DFT results

Q: What does r2SCAN give for B13N2 in C2/m?
A: The nearest neighbours (B–N) is 1.45 Å and the nearest neighbours (B–B) is 1.70 Å.

Task: estimate the r2SCAN result for cubic zinc nitride.
Answer: rms displacement along one axis at 0 K (Zn) 0.044 Å and rms displacement along one axis at 0 K (N) 0.055 Å

Task: estimate the r2SCAN result for monoclinic Ca$_{2}$Si$_{9}$B$_{36}$C in Cm.
Answer: rms displacement along one axis at 0 K (Ca) 0.047 Å, rms displacement along one axis at 0 K (Si) 0.044 Å, rms displacement along one axis at 0 K (B) 0.052 Å and rms displacement along one axis at 0 K (C) 0.048 Å

Q: What does r²SCAN+rVV10 give for Na2HPO3·5H2O in Pmn21?
A: The mean on site force constant (Na) is 58 N/m, the mean on site force constant (H) is 254 N/m, the mean on site force constant (P) is 976 N/m and the mean on site force constant (O) is 461 N/m.

Q: What does r²SCAN+rVV10 give for monoclinic tantalum pentafluoride in C2/m?
A: The rms displacement at 298 K (Ta, a) is 0.108 Å, the rms displacement at 298 K (Ta, b) is 0.103 Å, the rms displacement at 298 K (Ta, c) is 0.115 Å, the rms displacement at 298 K (F, a) is 0.144 Å, the rms displacement at 298 K (F, b) is 0.142 Å and the rms displacement at 298 K (F, c) is 0.145 Å.

Task: estimate the r²SCAN+U result for orthorhombic MgFeF$_{4}$ in Cmmm (at a temperature of 300 K).
Answer: lattice thermal conductivity 9.2 W/(m K), isotopically pure lattice thermal conductivity 9.2 W/(m K), lattice thermal conductivity in 100 nm grains 7.5 W/(m K), lattice thermal diffusivity 3.0 mm²/s, isochoric heat capacity 3.01 MJ/(m³ K) and heat capacity weighted anharmonic linewidth percent of frequency 2.4

Task: estimate the r²SCAN + spin-orbit coupling result for p-type transport in monoclinic Ti(SeO$_{3}$)$_{2}$ in P2$_{1}$/c.
Answer: Seebeck coefficient at 600 K (doping 1e+18 per cm³) 834 μV/K, Seebeck coefficient at 600 K (doping 1e+19 per cm³) 635 μV/K, Seebeck coefficient at 600 K (doping 1e+20 per cm³) 437 μV/K and Seebeck coefficient at 600 K (doping 1e+21 per cm³) 241 μV/K

Q: What does r²SCAN + spin-orbit coupling give for Bi2O2Se in I4/mmm (remark: The undoped crystal's own electrons and holes change the coefficient by 10 μV/K or more up to 10¹⁸ per cm³ at 600 K and up to 10¹⁹ at 900 K, and the second set's often at heavier doping and lower temperature too. Those values, of which some even have their sign reversed, hang on the gap, and on giving electrons and holes the same relaxation time. r2SCAN usually makes a gap too narrow. HSE06 gives these bands a gap of 0.82 eV)?
A: The undoped conductivity over relaxation time (600 K) is 0.038 ×10¹⁸ per Ω m s and the undoped conductivity over relaxation time (900 K) is 0.43 ×10¹⁸ per Ω m s.

Q: What does r²SCAN+rVV10 give for orthorhombic SbAsSe$_{3}$ in Pnma?
A: The highest phonon frequency is 241 cm-1, the highest longitudinal phonon frequency at gamma is 241 cm-1, the mean phonon frequency is 121 cm-1, the Debye temperature of the mean phonon frequency is 232 K, the widest phonon gap is 0 cm-1 and the zero point energy is 22.5 meV/atom.

Q: What does r2SCAN give for La3ScS6 in Pnnm (at 300 K)?
A: The cubic forces at classical thermal displacements percent of harmonic is 16, the four phonon percent of heat carrying phonons scattering is 5 and the tunnelling percent of conductivity is 15.

Q: What does r²SCAN+rVV10 give for hexagonal KZnSb in P6$_{3}$/mmc (at a temperature of 300 K)?
A: The lattice thermal conductivity is 3.1 W/(m K), the isotopically pure lattice thermal conductivity is 3.2 W/(m K), the lattice thermal conductivity in 100 nm grains is 2.2 W/(m K), the lattice thermal diffusivity is 2.4 mm²/s, the isochoric heat capacity is 1.32 MJ/(m³ K) and the heat capacity weighted anharmonic linewidth percent of frequency is 2.3.

Task: estimate the r2SCAN result for orthorhombic Rb$_{2}$LiAsO$_{4}$ in Cmc2$_{1}$ (remark: signs depend on the cell's orientation).
Answer: Pockels coefficient (r51) -1.79 pm/V, Pockels coefficient (r13) -1.73 pm/V, Pockels coefficient (r33) 1.58 pm/V, Pockels coefficient (r42) 0.56 pm/V and Pockels coefficient (r23) 0.35 pm/V

Q: What does r2SCAN give for alpha-NaFeO2-type SrHfN2 in R-3m (at 300 K)?
A: The lattice thermal conductivity (a) is 7.7 W/(m K), the lattice thermal conductivity (b) is 7.7 W/(m K) and the lattice thermal conductivity (c) is 5.5 W/(m K).

Task: estimate the HSE06 + spin-orbit coupling result for tetragonal ordered CuIn$_{0.5}$Ga$_{0.5}$S$_{2}$ in I$\bar{4}$.
Answer: undoped conductivity over relaxation time (900 K) 0.00024 ×10¹⁸ per Ω m s

Q: What does r2SCAN give for orthorhombic W$_{2}$NiB$_{2}$ in Immm?
A: The superconducting temperature at other mu star (0.10) is 0.00 K and the superconducting temperature at other mu star (0.16) is 0.00 K.

Task: estimate the r2SCAN result for trigonal Sc$_{3}$PtZn$_{2}$ in P$\bar{3}$m1.
Answer: phonon energy below which half of the resistivity at 77 K lies 7.0 meV